First-principles data

We ran PBEsol on the tetragonal Ti₃Nb₂Ru₅ (101) surface (P4/mmm) (6.0 Å thick) and found that its specific surface energy is 3.03 J/m2.

We ran HSE06 on the (100) surface of Ag5Cu3 (I4mm) (9.9 Å film) (remark: doubtful: it includes the strain energy of another functional's geometry) and found that its specific surface energy is 0.94 J/m2.

We ran HSE06 on the orthorhombic CuTiGe (010) surface (Pnma) (9.5 Å thick) (remark: doubtful: it includes the strain energy of another functional's geometry) and found that its specific surface energy is 1.86 J/m2.

When the orthorhombic W₃Ag (010) surface (Immm) (6.6 Å thick) is calculated with PET-OMat-S (machine-learned potential), the specific surface energy is 2.38 J/m2.

We ran r²SCAN+SOC on the tetragonal Pt₃In (100) surface (I4/mmm) (6.1 Å thick) and found that its specific surface energy is 1.57 J/m2.

When the rhombohedral Ti₃AgS₆ (112̄0) surface (R3̄) (11.7 Å thick) is calculated with BEEF-vdW (remark: doubtful: it includes the strain energy of another functional's geometry), the specific surface energy is 0.45 J/m2.

We ran PET-OMat-S (machine-learned potential) on the tetragonal CeIrGe₃ (100) surface (I4mm) (8.7 Å thick) and found that its specific surface energy is 0.85 J/m2.

We ran LDA on the (100) surface of Hf2Ni (I4/mcm) (9.5 Å film) (remark: doubtful: it includes the strain energy of another functional's geometry) and found that its specific surface energy is 2.37 J/m2.

When the monoclinic TiSnS₄ (001) surface (P2₁/c) (6.1 Å thick) is calculated with PBEsol, the specific surface energy is -0.11 J/m2.

Experiment gives Pt (Fm-3m) a mean surface energy of 2.28 J/m² (solid at melting point). We ran HSE12s on the platinum (311) surface (5.9 Å thick) (remark: doubtful: it includes the strain energy of another functional's geometry) and found that its specific surface energy is 1.78 J/m2.

When the monoclinic vanadium tetraphosphide (001) surface (C2/c) (8.1 Å thick) is calculated with MS1 (remark: doubtful: it includes the strain energy of another functional's geometry), the specific surface energy is 0.96 J/m2.

We ran r2SCAN on the tetragonal Nb₃Cu₂ (110) surface (I4/mmm) (4.6 Å thick) and found that its specific surface energy is 2.01 J/m2.

We ran PBEsol+SOC on the orthorhombic plutonium (001) surface (Fddd) (10.5 Å thick) and found that its specific surface energy is 2.49 J/m2.

When the monoclinic Au₂Pd₃Sn₂ (001) surface (C2/m) (13.1 Å thick) is calculated with PET-OMAD-S (machine-learned potential), the specific surface energy is 0.98 J/m2.

We ran r2SCAN on the (11-20) surface of In2Al2PAs3 (P3m1) (8.2 Å film) and found that its specific surface energy is 0.56 J/m2.

We ran MACE-MPA-0 (machine-learned potential) on the (010) surface of Ca2Pd2Ge (C2/c) (11.2 Å film) and found that its specific surface energy is 0.90 J/m2.

We ran r2SCAN on the (110) surface of ScTiCu4Al2 (I41/amd) (8.6 Å film) and found that its specific surface energy is 1.82 J/m2.

We ran PBEsol on the tetragonal CrPd₄Au₄ (110) surface (I4/mmm) (11.9 Å thick) (remark: not the ground state) and found that its specific surface energy is 1.41 J/m2.

When the monoclinic Ca₂AgCu₂ (010) surface (C2/c) (11.1 Å thick) is calculated with HISS (remark: doubtful: it includes the strain energy of another functional's geometry), the specific surface energy is 0.76 J/m2.

When the monoclinic Fe₃PdNi₆ (100) surface (P2₁/m) (12.6 Å thick) is calculated with PBEsol, the specific surface energy is 2.48 J/m2.

We ran r2SCAN on the monoclinic Sc₆Sb₃AsSe₂ (010) surface (C2/m) (17.7 Å thick) and found that its specific surface energy is 0.95 J/m2.

When the rhombohedral Co₂Pd₂Ni (112̄0) surface (R3m) (5.2 Å thick) is calculated with r2SCAN (remark: doubtful: it includes the strain energy of another functional's geometry), the specific surface energy is 1.81 J/m2.

When the cubic V₄SiSe₈ (001) surface (F4̄3m) (5.0 Å thick) is calculated with PET-OMat-S (machine-learned potential), the specific surface energy is 0.17 J/m2.

We ran PET-MAD-S 1.6 (machine-learned potential) on the (11-20) surface of Pb2CdSeTe2 (P3m1) (8.7 Å film) and found that its specific surface energy is 0.20 J/m2.

When the hexagonal CaHgSn (101̄0) surface (P6₃mc) (4.2 Å thick) is calculated with LDA (remark: doubtful: it includes the strain energy of another functional's geometry), the specific surface energy is 0.97 J/m2.

When the tetragonal Al₂AsBi (110) surface (I4̄2d) (8.5 Å thick) is calculated with LDA, the specific surface energy is 0.70 J/m2.

When the tetragonal neptunium (100) surface (P4/nmm) (9.1 Å thick) is calculated with r²SCAN+SOC (remark: doubtful: it includes the strain energy of another functional's geometry), the specific surface energy is 1.93 J/m2.

We ran SevenNet-l3i5 (machine-learned potential) on the monoclinic Ca₃Pd₄Sn₂ (010) surface (C2/m) (4.5 Å thick) and found that its specific surface energy is 0.64 J/m2.

When the rhombohedral CaCoNi₂Ga₄ (112̄0) surface (R3̄m) (6.0 Å thick) is calculated with HSE06 (remark: doubtful: it includes the strain energy of another functional's geometry), the specific surface energy is 1.26 J/m2.

When the rhombohedral ordered Hf₀.₅Zr₀.₅Cu₃ (112̄0) surface (R3̄) (3.7 Å thick) is calculated with r2SCAN, the specific surface energy is 2.00 J/m2.

When the (100) surface of TaWMo (I4mm) (12.7 Å film) is calculated with PBEsol, the specific surface energy is 3.97 J/m2.

We ran PET-OMat-S (machine-learned potential) on the monoclinic CrPd₃Au (001) surface (C2/c) (9.0 Å thick) (remark: not the ground state) and found that its specific surface energy is 1.25 J/m2.